Al2Y (I4/mmm) by PBEsol => bulk modulus 70 GPa; vs measured: Al2Y (Fd-3m): bulk modulus = 80 GPa
HfZr3C4 (Pm-3m) by PBEsol => bulk modulus 241 GPa
BaAuCuZn (R3m) by PBEsol => bulk modulus 53 GPa
Ca4GeS5 (I4) by PET-MAD-S 1.6 (machine-learned potential) => bulk modulus 52 GPa
AlFeHfIr (No. 216) by PBEsol => bulk modulus 217 GPa
C4Hf3V (No. 221) by PET-MAD-S 1.6 (machine-learned potential) => bulk modulus 235 GPa
N4Ta3W (No. 187) by HSE06 => bulk modulus 384 GPa
BeCd3Se2Te2 (No. 42) by PBEsol => bulk modulus 51 GPa
CaGe (No. 63) by PET-OMAD-S (machine-learned potential) => bulk modulus 48 GPa
Fe5NiGa2 (I4/mmm) by PET-OMat-S (machine-learned potential) => bulk modulus 136 GPa
S3Se2TeZn6 (No. 160) by PBEsol => bulk modulus 67 GPa
ordered Ta0.75Nb0.25W (No. 123) by PET-OMAD-S (machine-learned potential) => bulk modulus 229 GPa
CaLi2O4Ti (No. 121) by MACE-MPA-0 (machine-learned potential) => bulk modulus 70 GPa
LuHfNbO6 (P-31c) by PBEsol => bulk modulus 164 GPa
ordered Sr0.25Ca0.75Cl2 (No. 221) by PBEsol => bulk modulus 42 GPa
TiMo5Pt2 (P-4m2) by PET-OMat-S (machine-learned potential) => bulk modulus 233 GPa
rock-salt TiC (Fm-3m) by r2SCAN => bulk modulus 262 GPa; vs measured: bulk modulus = 242 GPa (cubic, polycrystal, 293 K)
CsLiSe (No. 129) by LDA => bulk modulus 25 GPa
Li5PS (No. 123) by PET-OMat-S (machine-learned potential) => bulk modulus 40 GPa
Al2O11Sn4 (No. 2) by r²SCAN+D3(BJ) => bulk modulus 157 GPa
ordered Mg0.4Zn0.6O (No. 8) by MACE-MPA-0 (machine-learned potential) => bulk modulus 124 GPa
AuBiO2 (No. 12) by SevenNet-0 (machine-learned potential) => bulk modulus 50 GPa
Ge7Pb (No. 146) by PBEsol => bulk modulus 50 GPa
AgK4RbSb2 (No. 166) by PBEsol => bulk modulus 16 GPa